r2SCAN run on Ca₃Ir₂Si₄ (C2/m, no. 12), neutral point defect Irᵢ, 27-site supercell finished: maximum displacement of a host atom from its unrelaxed position = 0.477 Å
r2SCAN run on Ga₅InN₅Sb (P3m1, no. 156), neutral point defect Fᵢ, 36-site supercell finished: maximum displacement of a host atom from its unrelaxed position = 0.250 Å
r2SCAN run on Hf₃MnSn₂Zr₃ (P31m, no. 157), neutral point defect Snᵢ, 27-site supercell finished: maximum displacement of a host atom from its unrelaxed position = 0.806 Å
r2SCAN run on Ge₂Rh₃Zr (P6₃/mmc, no. 194), neutral point defect Oᵢ, 36-site supercell finished: maximum displacement of a host atom from its unrelaxed position = 0.256 Å
PBEsol run on zirconium nitride (I4/mmm, no. 139), neutral point defect Bᵢ, 32-atom supercell at +1.6% (001) epitaxial strain finished: maximum displacement of a host atom from its unrelaxed position = 1.487 Å
r2SCAN run on AlAs₆GaIn₄ (Pm, no. 6), neutral point defect Alᵢ, 24-site supercell finished: maximum displacement of a host atom from its unrelaxed position = 2.577 Å
r2SCAN run on CaF₄Mg (C2/c, no. 15), neutral point defect Cuᵢ, 24-site supercell finished: maximum displacement of a host atom from its unrelaxed position = 0.215 Å
PBEsol run on CoMo₂Rh₅ (Amm2, no. 38), neutral point defect Nᵢ, 32-site supercell finished: maximum displacement of a host atom from its unrelaxed position = 0.166 Å
r2SCAN run on PbSe (P-3m1), neutral Se vacancy, 36-atom cell (remark: doubtful: the cells may differ in a second way, such as a distortion that only some of them made, so their differences needn't come from the stated change) finished: maximum displacement of a host atom from its unrelaxed position = 0.258 Å
r2SCAN run on CLaRu₂Zn₂ (P4/mmm, no. 123), neutral point defect V_Ru, 24-site supercell finished: maximum displacement of a host atom from its unrelaxed position = 0.229 Å
r2SCAN run on B₄MoNbTa₂ (Amm2, no. 38), neutral point defect V_B (site 3 of 3), 24-site supercell finished: maximum displacement of a host atom from its unrelaxed position = 0.048 Å
r2SCAN run on Ir₄MgSb₃Sr₂ (P-4m2, no. 115), neutral point defect Mgᵢ, 30-site supercell finished: maximum displacement of a host atom from its unrelaxed position = 0.831 Å
r2SCAN run on Y₃Zn (P4/mmm, no. 123), neutral point defect Oᵢ, 32-site supercell finished: maximum displacement of a host atom from its unrelaxed position = 0.219 Å
HSE06 run on NaNiAsO4 (P-1), neutral O vacancy (3-fold site), 42-atom cell finished: maximum displacement of a host atom from its unrelaxed position = 0.512 Å
r2SCAN run on In7As5Sb2 (Cm), neutral F interstitial, 42-atom cell finished: maximum displacement of a host atom from its unrelaxed position = 0.286 Å
r2SCAN run on C₄MoTi₇ (R3m, no. 160), neutral point defect Tiᵢ, 24-site supercell finished: maximum displacement of a host atom from its unrelaxed position = 0.528 Å